HSE06 (partly with r2SCAN force constants) + T-matrix and Boltzmann transport run on 4H-silicon carbide, Mn replacing Si (Mn(Si)), 4H polytype, quasi-cubic Si site, q = +1, spin moment 2 μB, defect density 1e20 cm⁻³, without phonon-carrier scattering, isotropic average (remark: the same calculation in r2SCAN missed its lab check on dopants that give free carriers; the defect's scattering is probably a little low; leaves out scattering by the defect's spin or reorientation; from a small supercell, whose images affect the defect strongly) finished: κL (300 K, defect IFC perturbation only) = 328 W m⁻¹ K⁻¹